cubic perovskite barium iridate / DFT-PBEsol / longitudinal wave velocity v$_{l}$ 5.38 km/s / shear-wave speed 2.73 km/s / Debye characteristic temperature 389 K [observed: BaIrO3 (3C): Debye temperature = 335 K (calorimetric, low-temperature specific heat)]